Computed values

1. β-phase Si3N4 (0001) surface functionalized with NH2 at 6.0 groups/nm² and NH at 6.0 groups/nm², etch step (*N)2(*NH)Si(CF3) + HF(g) + H2O(g) → (*N)2SiF(CF3) + *NH2 + H2O(g) (HF breaking the Si-N back bond (to *NH), with H2O as the proton's relay), cell area 1.50 nm²: HSE06-D3(BJ)//r2SCAN+rVV10 with a ωB97M-V cluster correction (remark: r2SCAN+rVV10 missed its lab check on barriers; a lower path may exist; the path runs on past a lower adduct) transition-state energy (relative to the separated reactants) 1.13 eV, reverse barrier (from an intermediate) 1.33 eV
2. rhodium interstitial in amorphous Nb2O5, charge state q = -1, electron chemical potential at midgap, average over the cells' most stable sites: r2SCAN+rVV10 on r2SCAN geometries (remark: not checked against measurements; a learned potential made the glass; the glass settled further in some cells) solution energy (against bulk Rh) 2.79 eV, solution energy (against a free Rh atom) -3.00 eV
3. Ru2Al3 (I4/mmm), B trapped at a vacancy of Al, the lowest of the inequivalent Al sites, B next to 4 Ru and 1 Al, including the vacancy's formation, B taken from α-rhombohedral B, removed Al referred to the pure element: DFT (r2SCAN) (remark: not checked against measurements) solution energy (without zero-point energy) 1.37 eV
4. (110) SrTiO3/CaTiO3 perovskite SL, 1 and 3 cation planes in turn, stress-free, space group Pcc2, pseudocubic axes a ≤ b, single domain at 0 K and fixed strain: DFT-LDA (remark: the same calculation in r2SCAN+rVV10 missed its lab check; the cell is polar, so this may be a frozen ferroelectric's response; omits the quantum motion that keeps real SrTiO3 non-polar) mean static permittivity 111, static permittivity normal to the layers 138, static permittivity along a 141, static permittivity along b 141, static permittivity along c 50.6
5. Si vacancy with added 3 H near the interface of nitrided SiO2 on 4H-SiC(11-20), d = 2.2 Å into 4H-SiC from interface 1: DFT (r2SCAN) (remark: one site in one model; this method missed its lab check) N-H bond length (charge state 0) 1.012 Å, harmonic N-H stretch wavenumber (charge state 0) 3545 cm-1, anharmonic N-H stretch wavenumber (charge state 0) 3400 cm-1, harmonic N-D stretch wavenumber (charge state 0) 2590 cm-1, anharmonic N-D stretch wavenumber (charge state 0) 2512 cm-1
6. SiH2CH3 coadsorbed with a pre-existing C6H6 adlayer (1.7 per nm²) on Si-terminated C54-TiSi2(111), supercell area of 1.82 nm²: rev-vdW-DF2 net Bader charge on the adsorbate -0.08 e, work function change on adsorption -0.08 eV, highest harmonic wavenumber of the adsorbate 3023 cm-1
7. regular Si-O bond in the near-interface region of SiO2 on the (1-100) surface of GaN, 1.3 Å into the amorphous SiO2 from interface 1, total charge 0, reaction: among the atoms of Si-O + a free H atom, a step that forms O-H: r2SCAN+rVV10 (remark: one path at one site in one model; a more direct path may be much lower; not checked against measurements) forward barrier 0.91 eV
8. amorphous In-Ga-Zn oxide (In:Ga:Zn = 3:2:1), O atom (bonded to 2 In, 1 Ga and 1 Zn; 3.24 Å from the defect) at interstitial H (charge -1; as H on metal; nearest metals In at 1.8 Å, In at 1.9 Å, Ga at 2.9 Å, Ga at 3.0 Å and Ga at 3.1 Å): DFT (r2SCAN) (remark: such values missed their lab check; a learned potential made the glass; usually not the lowest form at this charge; includes a lasting rearrangement of the glass) quadrupole coupling C_Q of ¹⁷O 1.28 MHz, field-gradient asymmetry η 0.29
9. α-quartz SiO2(10-10) (7.6 vicinal silanols nm⁻²), band of the antisymmetric Si-O stretch of O bonded to two Si (one mode per cell) at the reacting site after the step O-H* + SiMe3(NMe2) → O-SiMe3* + HNMe2, 1.3 nm² surface cell: r2SCAN+rVV10 (remark: the product may have lower forms) mean length of the stretching bonds 1.643 Å, Cartesian force constant between the bond's two atoms (along the bond) 22.6 eV/Å²
10. bixbyite In2O3 (Ia-3), N on O's site, net spin 1 μB at charge 0 and 0 μB at charge -1: DFT (r2SCAN) (remark: the host also self-traps holes; such energies were too low in their lab check) vertical emission energy if radiative (hole capture at charge -1) 0.54 eV
11. β-Ga2O3 (C2/m), Li replacing Ga paired with an O-site vacancy, charge +2, spin 1, on the Ga site with 4 O at a mean 1.84 Å and the O site with 3 Ga at a mean 1.91 Å, about Cs symmetry, nucleus: O with 3 Ga at 1.86 to 2.02 Å, 2.5 Å from the atom with the most spin, mean of 2 alike: hybrid DFT (HSE06) isotropic ¹⁷O hyperfine coupling a -18.7 MHz, axial ¹⁷O hyperfine coupling b (A∥ = a + 2b) -13.5 MHz, quadrupole coupling eQVzz/h of ¹⁷O 2.74 MHz, field-gradient asymmetry η 0.13, net spin on the atom (in its Voronoi cell) 0.154 electrons, net s spin on the atom (in its PAW sphere) 0.005 electrons
12. oxidative addition RhH(PF3)3(g) + SiH2Cl2(g) → RhH(SiH2Cl)Cl(PF3)3(g): r2SCAN-D4//ωB97X-D3(BJ) (remark: the same calculation in ωB97M-V missed its lab check on activation energies) activation enthalpy at 298 K (from separated reactants, singlet path) 14.5 kJ/mol